Computed values

When Sc2SnTe [#187] is calculated with phonons alone in r²SCAN, at 300 K, the mean free path of electrons at 300 K in r2SCAN is 12.9 nm.

We ran DFT-r2SCAN on MoNiSi [#62] and found that its share of sunlight that a flat surface absorbs is 45 %, its plasmonic quality −ε1/ε2 at 633 nm is 0.00, its reflectance at 633 nm is 54 %, its transmittance of daylight through a film 10 nm thick is 21 %, its contrast of the reflectance between polarisations at 633 nm is 5 points and its mean ε2 of the transitions between bands from 800 to 2500 nm is 40.2.